Computed values

compound; symmetry; case; method; largest Ti–ligand distance in the first coordination shell [Å]; relative change in the (001) interplanar spacing [%]
TiMnV4Mo2; Pmmn, #59; -1.6% biaxial strain parallel to (001); DFT (r2SCAN); 3.102; 1.788